compound, space group, system, method, remark, lattice thermal conductivity at 300 K (with only the defect's mass change) [W/(m K)]
3C-carborundum, F-43m, "substitutional Be impurity at the C site, q = +4, Be relaxed off-site to a vacancy–interstitial-like geometry, no electron–phonon scattering, defect density 1e20 cm⁻³", PBEsol (partly with r2SCAN force constants) + T-matrix and Boltzmann transport, "the same calculation in r2SCAN missed its lab check on dopants that give free carriers; may not be converged in the phonon mesh; from a small supercell, whose images affect the defect strongly", 480